DFT results

We ran GGA-PBEsol on the (110) ordered Mg0.8Zn0.2Ag surface (space group P4/mmm, tetragonal) (6.9 Å thick film) and found that its electron work function is 4.1 eV.

When the (001) Cl4KTl surface (space group I4_1/a, tetragonal) (11.3 Å thick film) is calculated with r²SCAN, the IP is 8.0 eV.

We ran r2SCAN+rVV10 on a nanosheet of At2Pb (space group R-3m, rhombohedral) (3L) and found that its electron effective mass is 0.19 m0.

We ran HSE on a substitutional tin impurity at the lead site (Sn_Pb) in K2O3Pb2 (space group I2_13, cubic) (substitution level 1/8) (remark: doubtful: it includes the strain energy of another functional's geometry) and found that its ΔE_sub is -0.7 eV.

When the (001) AgCu4 surface (space group C2/m, monoclinic) (4.1 Å thick film) is calculated with HSE, the density of states within about 0.2 eV of the Fermi energy is 0.234 states/eV per atom.

When the (10-11) CeLi2N2 surface (space group P-3m1, trigonal) (10.7 Å thick film) is calculated with HSE, the γ_surf is 0.7 J m⁻².

We ran r²SCAN on a substitutional scandium impurity at the vanadium site (Sc_V) in InO4V-V (substitution level 1/4) and found that its net μ_spin per cell is 2 Bohr magnetons and its max. atomic spin moment ms is 0.580 Bohr magnetons.

When V2AlGa2 (space group P1) is calculated with r²SCAN, the density of states within about 0.4 eV of the Fermi energy is 0.425 states/eV per atom.

When the (010) surface of Ba2CaAg2S4 (space group C2/m) (8.1 Å film) is calculated with r²SCAN, the γ_surf is 0.9 J m⁻².

When LiCd2GaSe4 (space group I-42m) is calculated with MACE-MPA-0 (machine-learned potential), the GH is 15.22 GPa, the polycrystalline Young's modulus (Hill) is 40.02 GPa, the C11 is 47.79 GPa, the C12 is 27.22 GPa, the C13 is 31.19 GPa and the C33 is 49.27 GPa.

When InMgNi2 (space group P6_3/mmc, hexagonal) is calculated with PBEsol+DMFT, the largest screened d-shell local moment in the paramagnetic phase is 0.091 Bohr magnetons, the instantaneous d-shell moment (maximum over sites) is 0.936 Bohr magnetons and the m*/m_band is 1.346.

We ran r²SCAN on the (11-20) surface of MgYbGa4 (space group P-6m2) (4.4 Å film) (remark: doubtful: the cells may differ in a second way, such as a distortion that only some of them made, so their differences needn't come from the stated change) and found that its electron work function is 3.9 eV.